crystal, symmetry, functional, lightness in the CIE L*a*b* color space, CIELAB a*, colour coordinate b*, colour coordinate C* (CIELAB)
YCoZn4 intermetallic, F-43m, r²SCAN, 81, 0.00, -1, 1
ScCo3Si2 (scandium cobalt silicide), P6/mmm, r²SCAN, 74, 1, -1, 1
SrPd6In6 intermetallic, Immm, r²SCAN, 83, -2, 7, 7
La2Ag2Au3 intermetallic, Cmcm, r²SCAN, 79, 2, 11, 11
SrPtZn2 intermetallic, Pnma, r²SCAN, 76, 3, 6, 7
MgZnAl intermetallic, P-62m, r²SCAN, 88, 4, -6, 7
Sr2Mg3 intermetallic, Fdd2, r²SCAN, 88, 1, 9, 9
YZn4Si2 (yttrium zinc silicide), Cmmm, r²SCAN, 83, 0.00, 3, 3
NiAu intermetallic, P4/nmm, r²SCAN, 85, 1, 9, 9
Ti5In2C3 (titanium indium carbide), R-3m, r²SCAN, 76, 1, 2, 2
Mo2CuAl5, P4/mmm, r²SCAN, 76, 0.00, -2, 2
MnCo2 intermetallic, Fd-3m, r²SCAN, 80, -1, 0.00, 1
PdTe2 (palladium telluride), Cmce, r2SCAN+rVV10, 86, -1, 3, 3
Zr2RhB6, Pbam, r²SCAN, 74, 2, 0.00, 2
YRhIrGe2, I-4m2, r²SCAN, 74, 2, 4, 4
Ta2Ru5CuB2, P4/mbm, r²SCAN, 79, 0.00, -1, 1